DFT (r2SCAN) predicts that Sr<sub>4</sub>CaZn intermetallic (P4/mmm) has a ΔH<sub>f</sub> of -0.05 eV per atom.

DFT (PBEsol) predicts that La<sub>2</sub>CoAlO<sub>6</sub> (lanthanum cobalt aluminum oxide) (R-3) has a ΔH<sub>f</sub> of -2.86 eV per atom.

rVV10 predicts that HfSeTe (Cm) has a ΔH<sub>f</sub> of -1.01 eV per atom.

hybrid DFT (HSE06) gives CeY<sub>3</sub>Rh<sub>4</sub>P<sub>4</sub> (cerium yttrium rhodium phosphide) (C2) a ΔH<sub>f</sub> of -1.50 eV per atom.

DFT (r2SCAN) predicts that F1 In1 O3 Se1 (P-1, no. 2) (remark: doubtful: it includes the strain energy of another functional's geometry) has a ΔH<sub>f</sub> of -1.59 eV per atom.

DFT (PBEsol) predicts that Pd<sub>4</sub>NiCuSn<sub>2</sub> intermetallic (Pmmm) has a ΔH<sub>f</sub> of -0.40 eV per atom.

DFT (r2SCAN) gives Pt3Cu4 (C2/m) a ΔH<sub>f</sub> of -0.13 eV per atom.

AM05 predicts that Ag<sub>2</sub>Au<sub>6</sub>Al intermetallic (Immm) (remark: doubtful: it includes the strain energy of another functional's geometry) has a ΔH<sub>f</sub> of -0.13 eV per atom.

r²SCAN+SOC predicts that Y<sub>2</sub>RhSi<sub>3</sub> (yttrium rhodium silicide) (P6<sub>3</sub>/mmc) has a ΔH<sub>f</sub> of -1.01 eV per atom.

r²SCAN+SOC gives AgZnGaSe3 (Cm) (remark: doubtful: it includes the strain energy of another functional's geometry) a ΔH<sub>f</sub> of -0.62 eV per atom.

hybrid DFT (HSE06) predicts that Hf2N2O (P21/m) has a ΔH<sub>f</sub> of -2.22 eV per atom.

MS-B86bl gives Zr<sub>3</sub>TaSe<sub>7</sub>Te (Cm) (remark: doubtful: it includes the strain energy of another functional's geometry) a ΔH<sub>f</sub> of -1.10 eV per atom.

hybrid DFT (HSE06) gives AgInSe2O8 (C2/m) a ΔH<sub>f</sub> of -0.83 eV per atom.

DFT (r2SCAN) predicts that Sc<sub>6</sub>RuSe<sub>2</sub> (scandium ruthenium selenide) (P-62m) has a ΔH<sub>f</sub> of -0.94 eV per atom.

DFT (PBEsol) gives Ag<sub>5</sub>Cu<sub>2</sub> intermetallic (R-3m) a ΔH<sub>f</sub> of 0.07 eV per atom.

MACE-MPA-0 (machine-learned potential) predicts that Ba<sub>6</sub>NiAu intermetallic (P-31c) has a ΔH<sub>f</sub> of -0.19 eV per atom.